Calculated properties

formula & system & theory & remark & highest harmonic wavenumber of the defect's atoms, with the host held [cm-1] & Bader charge of that F [e] \\
\hline
F interstitial defect in a low-density amorphous InGaZnO4 network (5.53 g cm⁻³) & charge: -1, species: fluoride, F neighbors: Zn 2.02 Å, In 2.31 Å & r²SCAN & a learned potential made the glass & 345 & -0.81 \\